[r2SCAN+U] Cs3Ba2PuO6 (space group C2/m): mean Bader charge on cesium atoms = 0.80 e, mean Bader charge on barium atoms = 1.52 e, mean Bader charge on plutonium atoms = 2.52 e, mean Bader charge on oxygen atoms = -1.33 e